Calculated properties

* CaWSe2O2 (space group I41): r²SCAN (remark: doubtful: the cell and its end members may not have kept one structure) CaWO₄–CaWSe₄ mixing energy (I41/a endmembers as reference) 210.2 meV atom⁻¹